BHCl2 on the (111) surface of molybdenum
functional: detailed balance with unit sticking on r2SCAN+rVV10//rev-vdW-DF2
remark: the same calculation in rev-vdW-DF2 missed its lab check on binding energies
lg(k_des/s⁻¹) at T = 200 °C: -12.4
lg(k_des/s⁻¹) at T = 300 °C: -7.4
lg(k_des/s⁻¹) at T = 400 °C: -3.9